First-principles data

* Si30C10O55H30 supercell representing OSG (SiCOH) with 1 terminal methyl per 3 Si, reaction Si-O + HCl → Si-Cl + H-O of one molecule with one Si-O bond, for a single site chosen for its low-energy product, bond length 1.63 Å, the Si under attack bound to 3 O and 1 C and the departing O to 2 Si at 151° to that bond: r2SCAN+rVV10 (remark: not checked against measurements; the glass is a bond-switching model) pre-reaction complex (PRC) formation energy from the free gas molecule and the empty glass host -0.12 eV
* hydrogenated amorphous SiCN with 21 atomic percent hydrogen (simulated as Si46N32C26H28), reaction Si-C + NH3 → Si-NH2 + H-C of one molecule with one Si-C bond, cleavage of one 1.96 Å bond chosen for a low-lying transition state, between an attacked Si bonded to 1 H and 3 C and a leaving C bonded to 4 Si at 87°, 99° and 117° to the cleaved bond: r2SCAN on r2SCAN+rVV10 geometries (remark: not checked against measurements; the glass is a bond-switching model; this glass's gap and easiest reactions may be those of defects) pre-reaction complex (PRC) formation energy from the free gas molecule and the empty glass host -0.07 eV
* hydrogenated amorphous SiCN with 39 atomic percent hydrogen (simulated as Si36N22C28H54), reaction Si-N + H2O → Si-OH + H-N of one molecule with one Si-N bond, one scissile bond of 1.79 Å chosen for a low-energy product, 4 N around the attacked Si, 3 Si around the leaving N at 112° and 127° to the scissile bond: rev-vdW-DF2 on r2SCAN+rVV10 geometries (remark: not checked against measurements; the glass is a bond-switching model) pre-reaction complex (PRC) formation energy from the free gas molecule and the empty glass host 1.21 eV
* amorphous Si4O5N2, reaction Si-O + H2O → Si-OH + H-O of one molecule with one Si-O bond, at one 1.65 Å bond picked for a low transition state, with the attacked Si bonded to 2 O and 2 N, and the leaving O to 2 Si at an angle of 91° to the bond: PBE0-D3(BJ) on r2SCAN+rVV10 geometries (remark: not checked against measurements; a learned potential made the glass) pre-reaction complex (PRC) formation energy from the free gas molecule and the empty glass host -0.28 eV
* amorphous silicon nitride with excess silicon and 13 at.% incorporated H (SiN:H, simulated as Si52N56H16), reaction Si-H + H2O → Si-OH + H2 of one molecule with one Si-H bond, one typical site, r(Si–H) = 1.48 Å, CN of attacked Si = 1 H + 3 N, CN of leaving H = 1 Si: PBE0-D3(BJ) on r2SCAN+rVV10 geometries (remark: not checked against measurements; the glass is a bond-switching model) pre-reaction complex (PRC) formation energy from the free gas molecule and the empty glass host -0.51 eV
* amorphous SiO2 with one OH group per six Si atoms (Si36O75H6 model), reaction Si-O + H2O → Si-OH + H-O of one molecule with one Si-O bond, single typical site: bond length 1.62 Å, Si under attack with 4 O neighbors, departing O with 2 Si neighbors and a bond angle of 142°: r2SCAN on r2SCAN+rVV10 geometries (remark: not checked against measurements; the glass is a bond-switching model) pre-reaction complex (PRC) formation energy from the free gas molecule and the empty glass host -0.57 eV
* amorphous silicon oxyfluoride (SiOF) whose F atomic fraction is 7% (represented by Si36F8O68), reaction Si-O + H2 → Si-H + H-O of one molecule with one Si-O bond, one Si–O–Si linkage of 122° picked for low TS energy, reacting bond 1.62 Å, with 1 F and 3 O on the attacked Si and 2 Si on the leaving O: PBE0-D3(BJ) on r2SCAN+rVV10 geometries (remark: not checked against measurements; the glass is a bond-switching model) pre-reaction complex (PRC) formation energy from the free gas molecule and the empty glass host -0.09 eV
* organosilica glass (SiCOH) with equimolar CH3 and Si (model composition Si22C22O33H66), reaction Si-CH3 + H2 → Si-H + CH4 of one molecule with one Si-CH3 bond, a single 1.85 Å bond, picked for its low TS energy, between the attacked Si (bound to 2 O, 2 C) and the leaving C (bound to 3 H, 1 Si, angles to the bond 111°, 111°, 113°): PBE0-D3(BJ) on r2SCAN+rVV10 geometries (remark: not checked against measurements; the glass is a bond-switching model) pre-reaction complex (PRC) formation energy from the free gas molecule and the empty glass host -0.10 eV
* amorphous Si40C44H60 (SiC:H, [H] = 42 at.%), reaction Si-CH3 + H2O → Si-OH + CH4 of one molecule with one Si-CH3 bond, at one 1.89 Å bond picked for a low product, with the attacked Si bonded to 3 C and 1 Si, and the leaving C to 3 H and 1 Si at angles of 107°, 107° and 119° to the bond: PBE0-D3(BJ) on r2SCAN+rVV10 geometries (remark: not checked against measurements; the glass is a bond-switching model) pre-reaction complex (PRC) formation energy from the free gas molecule and the empty glass host 0.47 eV
* amorphous SiBCN with 8% H (modelled as Si28B24N54C8H10), reaction B-C + H2 → B-H + H-C of one molecule with one B-C bond, at one 1.57 Å bond picked as typical, with the attacked B bonded to 2 N and 1 C, and the leaving C to 2 B and 2 Si at angles of 108°, 113° and 114° to the bond: PBE0-D3(BJ) on r2SCAN+rVV10 geometries (remark: not checked against measurements; the glass is a bond-switching model; this glass's gap and easiest reactions may be those of defects) pre-reaction complex (PRC) formation energy from the free gas molecule and the empty glass host 0.28 eV
* Si28B6P4O75 glass (a borophosphosilicate with Si, B and P in the atomic proportions 14:3:2), reaction B-O + H2O → B-OH + H-O of one molecule with one B-O bond, one reaction site chosen for a low transition state: 1.37 Å bond, attacked B 3-fold coordinated by O, leaving O linked to 1 B and 1 Si at 123° from the bond: r2SCAN on r2SCAN+rVV10 geometries (remark: not checked against measurements; the glass is a bond-switching model) pre-reaction complex (PRC) formation energy from the free gas molecule and the empty glass host -0.52 eV
* vitreous SiO2, reaction Si-O + HCl → Si-Cl + H-O of one molecule with one Si-O bond, single typical site: bond length 1.62 Å, Si under attack with 4 O neighbors, departing O with 2 Si neighbors and a bond angle of 140°: PBE0-D3(BJ) on r2SCAN+rVV10 geometries (remark: not checked against measurements; a learned potential made the glass) pre-reaction complex (PRC) formation energy from the free gas molecule and the empty glass host -0.43 eV